initially bare diamond(100), with symmetric dimers (2×1), after adsorbing 7.9 H per nm², 1.01 nm² cell
functional: r²SCAN+rVV10
remark: r2SCAN+rVV10's magnetism here may be an artefact; this method missed its lab check on level shifts
vacuum level offset between the modified and unmodified surfaces (modified minus unmodified), referenced to the bulk-like region of the slab: -1.43 eV

α-quartz SiO2 (P3221), Sc on Si's site, charge -1, atom: O with 1 Si at 1.58 Å and 1 Sc at 1.95 Å, 1.9 Å from the defect
functional: HSE06 ΔSCF on r²SCAN geometries
remark: such values missed their lab check
binding-energy shift of the O 1s photoemission peak from its position in the defect-free material: -2.79 eV

amorphous In-Ga-Zn oxide (In:Ga:Zn = 1:3:2), Zn atom (bonded to 4 O; 3.81 Å from the defect) at an O vacancy holding two H (charge +2; as one H on metal and a hydroxyl; the missing O was bonded to 1 In, 1 Ga and 2 Zn; nearest metals Ga at 1.7 Å, Zn at 2.1 Å, Zn at 2.3 Å, In at 2.8 Å and Ga at 3.5 Å)
functional: r2SCAN meta-GGA
remark: not checked against measurements; a learned potential made the glass; without the cell's charged background, about 0.2 eV higher per unit of positive charge; with the core hole its sign may differ
initial-state chemical shift of the Zn 1s binding energy from its mean in the defect-free film: 0.02 eV
initial-state Zn 1s core-level binding energy shift relative to the same atom in the defect-free structure: 0.26 eV

t-Hf0.5Zr0.5O2 (space group P42/nmc) co-doped with 3.12% Gd and 3.12% Ga on cation sites plus 1.56% compensating V_O per O site, unstressed, disorder represented by a single Hf15Zr15GdGaO63 quasirandom cell
functional: r²SCAN+rVV10
remark: the tetragonal cell is distorted, and is tetragonal only on average
average dynamical charge of Gd, Born (transverse): 4.04 e
average dynamical charge of Hf, Born (transverse): 5.26 e
average dynamical charge of Zr, Born (transverse): 5.34 e
average dynamical charge of Ga, Born (transverse): 3.27 e
average dynamical charge of O, Born (transverse): -2.64 e